DFT results

With r2SCAN+rVV10, for the best-conducting or the mean polarisation, we obtain for monoclinic In$_{3}$Te$_{2}$Se$_{2}$ (C2/m) (wavelength: 633, thickness: 10) (remark: above a zero of ε1 at 0.98 eV that is too damped to count) a ħω_p of the lowest plasmon (most conductive polarisation or polarisation average) of 14.99 eV.

With r2SCAN, for the best-conducting or the mean polarisation, we obtain for CuSn4S8 (F-43m) a ħω_p of the lowest plasmon (most conductive polarisation or polarisation average) of 0.91 eV.

With r2SCAN+D4, for the best-conducting or the mean polarisation, we obtain for Tm4S3 (R-3m) (remark: above a zero of ε1 at 3.21 eV that is too damped to count) a ħω_p of the lowest plasmon (most conductive polarisation or polarisation average) of 18.21 eV.

With r2SCAN, for the best-conducting or the mean polarisation, we obtain for tetragonal AlCoFe$_{4}$ (P4/mmm) (remark: above a zero of ε1 at 6.15 eV that is too damped to count) a ħω_p of the lowest plasmon (most conductive polarisation or polarisation average) of 16.89 eV.

With r2SCAN, for the best-conducting or the mean polarisation, we obtain for orthorhombic Bi$_{3}$Zr$_{2}$Hf (Cmcm) (remark: above a zero of ε1 at 0.33 eV that is too damped to count) a ħω_p of the lowest plasmon (most conductive polarisation or polarisation average) of 16.81 eV.

Calculations on orthorhombic Ag$_{6}$Cu$_{6}$La (Immm) with r2SCAN, for the best-conducting or the mean polarisation yield a ħω_p of the lowest plasmon (most conductive polarisation or polarisation average) of 8.23 eV.

Calculations on cubic Zn$_{2}$Ti$_{4}$O (Fd$\bar{3}$m) with r2SCAN, for the best-conducting or the mean polarisation (remark: above a zero of ε1 at 0.50 eV that is too damped to count) yield a ħω_p of the lowest plasmon (most conductive polarisation or polarisation average) of 15.63 eV.

Calculations on Hf2Zn (I4/mmm) with r2SCAN+rVV10, for the best-conducting or the mean polarisation (remark: above a zero of ε1 at 0.96 eV that is too damped to count) yield a ħω_p of the lowest plasmon (most conductive polarisation or polarisation average) of 15.55 eV.

With r2SCAN, for the best-conducting or the mean polarisation, we obtain for tetragonal TiSb$_{2}$ (titanium diantimonide) (I4/mcm) (remark: above a zero of ε1 at 0.17 eV that is too damped to count) a ħω_p of the lowest plasmon (most conductive polarisation or polarisation average) of 17.37 eV.

With r2SCAN, for the best-conducting or the mean polarisation, we obtain for Pr2Cu5Al5 (Pmmm) (remark: above a zero of ε1 at 1.16 eV that is too damped to count) a ħω_p of the lowest plasmon (most conductive polarisation or polarisation average) of 14.26 eV.

With r2SCAN, for the best-conducting or the mean polarisation, we obtain for tetragonal TaTmGe (P4/nmm) (remark: above a zero of ε1 at 1.02 eV that is too damped to count) a ħω_p of the lowest plasmon (most conductive polarisation or polarisation average) of 17.40 eV.

Calculations on α-Ga$_{5}$Fe$_{6}$ with r2SCAN, for the best-conducting or the mean polarisation (remark: above a zero of ε1 at 4.21 eV that is too damped to count) yield a ħω_p of the lowest plasmon (most conductive polarisation or polarisation average) of 17.27 eV.

With r2SCAN, for the best-conducting or the mean polarisation, we obtain for tetragonal Sc$_{5}$SiS$_{4}$ (I4/m) (remark: above a zero of ε1 at 1.67 eV that is too damped to count) a ħω_p of the lowest plasmon (most conductive polarisation or polarisation average) of 18.88 eV.

With r2SCAN, for the best-conducting or the mean polarisation, we obtain for orthorhombic Nb$_{7}$B$_{4}$C$_{4}$ (Immm) (remark: above a zero of ε1 at 1.02 eV that is too damped to count) a ħω_p of the lowest plasmon (most conductive polarisation or polarisation average) of 23.23 eV.

Calculations on tetragonal Y$_{11}$Ge$_{10}$ (I4/mmm) with r2SCAN, for the best-conducting or the mean polarisation (remark: above a zero of ε1 at 3.66 eV that is too damped to count) yield a ħω_p of the lowest plasmon (most conductive polarisation or polarisation average) of 15.04 eV.

With r2SCAN, for the best-conducting or the mean polarisation, we obtain for orthorhombic Au$_{5}$Pm$_{2}$ (Ibam) (remark: above a zero of ε1 at 3.16 eV that is too damped to count) a ħω_p of the lowest plasmon (most conductive polarisation or polarisation average) of 11.72 eV.